Simulation summary

Compound  Space group  System  Theory  Remark  Result
TlLa₂  P6₃/mmc  -  PBE  -  volume 33.1 Å³/atom
Ni₃MgC  Pm3̄m  compare: mixture  LDA  -  volume in LDA 10.40 Å³ per atom; formation energy in LDA -0.193 eV per atom; largest moment on an atom in LDA 0.00 μB
Pd₂TlS₃  R3̄m  -  r²SCAN+rVV10  -  net magnetic moment 0.00 μB/atom
LuTbCl₆  R3̄  -  r²SCAN+rVV10  4f moments left out  net magnetic moment 0.00 μB/atom
α-dysprosium(III) sulfide  -  (301) surface  r²SCAN  -  surface energy 0.79 J/m2
Cd₂SbO₆P  Cmc2₁  -  r²SCAN  -  density 5.76 g/cm³; cohesive energy 4.33 eV/atom
CsPtPb4  P4/nbm  -  PBE  -  formation energy -0.20 eV/atom
Ga₂Se₂S  Cc  -  HSE06  -  computed band gap 2.70 eV